[PBEsol on r2SCAN+rVV10 geometries] complex of substitutional iron on the titanium site and one oxygen vacancy at a (110) 180° domain wall in tetragonal PbTiO₃, with a and b clamped to SrTiO3, charge +1, defect at (0.5, 0.5, 0.5) and (0.5, 0.5, 0) of the non-polar parent's cell, one defect per 91 Å² of wall (remark: not checked against measurements; the wall slides freely from some places; uncorrected for its images' field, which can attract the wall): binding energy to the wall (positive if they attract) = 0.169 eV
[HSE06 on r2SCAN+rVV10 geometries] Y_Hf at the 180° domain wall on (010) in polar orthorhombic Hf₀.₅Zr₀.₅O₂ (space group Pca2_1), with the tetragonal pattern kept and the polar layers in register, cations ordered in planes that alternate along c, at -1% biaxial strain across the polar axis, charge -1, defect at (0, 0, 0) of the non-polar parent's cell, one defect per 53 Å² of wall (remark: not checked against measurements; the wall slides freely from some places; the wall is held partway through a step, so it depends on the defects' spacing; uncorrected for its images' field, which can attract the wall): binding energy to the wall (positive if they attract) = 0.210 eV
[PBEsol on r2SCAN+rVV10 geometries] polar orthorhombic Pca2₁ HfO₂ with an O vacancy at the 180° domain wall on (010), with the tetragonal pattern kept and the polar layers in register, at -2% biaxial strain across the polar axis, charge +2, defect at (0.25, 0.75, 0.25) of the non-polar parent's cell, 3-fold O site, one defect per 52 Å² of wall (remark: not checked against measurements; the two domains differ here, though by symmetry they shouldn't; the periodic cell distorts the wall's potential step; the wall slides freely from some places; the wall is held partway through a step, so it depends on the defects' spacing; uncorrected for its images' field, which can attract the wall): binding energy to the wall (positive if they attract) = 0.727 eV
[LDA on r2SCAN+rVV10 geometries] Gd_Hf at the 180° domain wall on (110) in polar orthorhombic HfO₂ (space group Pca2_1), with the tetragonal pattern reversed and the polar layers in register, charge -1, defect at (0, 0, 0) of the non-polar parent's cell, one defect per 73 Å² of wall (remark: not checked against measurements; uncorrected for its images' field, which can attract the wall): binding energy to the wall (positive if they attract) = 0.050 eV, size of its energy difference between the two domains = 0.001 eV
[PBEsol on r2SCAN+rVV10 geometries] Ti in place of Al at the 180° domain wall on (10-10) in wurtzite AlN, the zigzag inversion boundary IDB*, charge +1, one defect per 185 Å² of wall (remark: not checked against measurements; uncorrected for its images' field, which can attract the wall): binding energy to the wall (positive if they attract) = 0.072 eV, size of its energy difference between the two domains = 0.000 eV
[LDA on r2SCAN+rVV10 geometries] N_O defect at a head-to-tail 90° (101) domain wall in tetragonal PbTiO₃, charge -1, defect at (0, 0.5, 0.5) of the non-polar parent's cell, one defect per 89 Å² of wall (remark: not checked against measurements; the periodic cell distorts the wall's potential step; uncorrected for its images' field, which can attract the wall): binding energy to the wall (positive if they attract) = 0.093 eV, size of its energy difference between the two domains = 0.074 eV
[HSE06 on r2SCAN+rVV10 geometries] Al-site vacancy defect within a 180° ferroelectric domain wall lying in the (21-30) plane of wurtzite AlN, an IDB* with a kink every 2½ cells, whose step moves those kinks, charge -3, one defect per 123 Å² of wall (remark: not checked against measurements; the wall is held partway through a step, so it depends on the defects' spacing; uncorrected for its images' field, which can attract the wall): binding energy to the wall (positive if they attract) = 0.717 eV
[r2SCAN on r2SCAN+rVV10 geometries] polar orthorhombic Pca2₁ Hf₀.₅Zr₀.₅O₂ with an O vacancy at the 180° domain wall on (010), with the tetragonal pattern kept and the polar layers in register, cations ordered in planes that alternate along c, at -1% biaxial strain across the polar axis, charge 0, defect at (0.25, 0.75, 0.25) of the non-polar parent's cell, 3-fold O site, one defect per 53 Å² of wall (remark: not checked against measurements; the wall slides freely from some places; the wall is held partway through a step, so it depends on the defects' spacing): binding energy to the wall (positive if they attract) = 0.090 eV